DFT results

| Crystal | Case | Functional | Remark | Adsorption energy before reaction (negative if bound) [eV] |
|---|---|---|---|---|
| non-crystalline SiO2 with 4.1 F atoms per square nanometre | ligand transfer F* + Ga(NMe2)3 → NMe2* + GaF(NMe2)2, which hands NMe2 to a top Si atom (originally bonded to 3 O and 1 F), 1.45 nm² surface cell | RPBE//r2SCAN+rVV10 | not checked against measurements; one patch of a glass that a learned potential made; the surface is metastable, as it has a lower form | 0.59 |